First-principles data

* orthorhombic NbGaSi (Fdd2): DFT (r2SCAN) ΔE$_{f}$ -0.4 eV per atom
* tetragonal LiCu$_{2}$O$_{3}$ (I-4m2): DFT (r2SCAN) ΔE$_{f}$ -1.0 eV per atom
* rhombohedral Sb$_{4}$TeSe$_{5}$ (R-3m): r2SCAN+rVV10 ΔE$_{f}$ -0.2 eV per atom
* zinc-blende mercury telluride: r2SCAN+rVV10 ΔE$_{f}$ -0.2 eV per atom [observed: formation enthalpy -33.89 kJ/mol]
* forsterite (Mg2SiO4) (Pnma): r2SCAN+rVV10 ΔE$_{f}$ -3.1 eV per atom [observed: formation enthalpy -2174 kJ/mol (298 K)]
* orthorhombic indium sulfide bromide (Pbca): hybrid DFT (HSE06) ΔE$_{f}$ -0.8 eV per atom
* orthorhombic indium monosulfide (Pnnm): DFT (r2SCAN) ΔE$_{f}$ -0.7 eV per atom [observed: formation enthalpy -32 kcal/mol (298 K)]
* RbMn4O8 (P21/m): DFT (r2SCAN) ΔE$_{f}$ -2.1 eV per atom
* Zr3Se2S (P-62m): r2SCAN+rVV10 ΔE$_{f}$ -1.7 eV per atom
* orthorhombic ZrWMo$_{2}$O$_{8}$ (Cmc2$_{1}$): hybrid DFT (HSE06) ΔE$_{f}$ -2.2 eV per atom
* trigonal BiMgZnAlTe$_{2}$ (P3m1): r2SCAN+rVV10 ΔE$_{f}$ -0.5 eV per atom
* Li19Cu2Zn3Si8 (R3m): DFT (r2SCAN) ΔE$_{f}$ -0.3 eV per atom
* orthorhombic Fe$_{2}$Cr$_{3}$O$_{12}$ (Pbcn): r2SCAN+U ΔE$_{f}$ -1.6 eV per atom
* tetragonal CALYO (I4mm): DFT (r2SCAN) ΔE$_{f}$ -3.5 eV per atom
* orthorhombic Ga$_{2}$SbAs (Pmn2$_{1}$): r2SCANh ΔE$_{f}$ -0.3 eV per atom
* monoclinic BaSrMg$_{2}$Zn$_{2}$P$_{4}$ (P2$_{1}$/m): r2SCAN+rVV10 ΔE$_{f}$ -1.0 eV per atom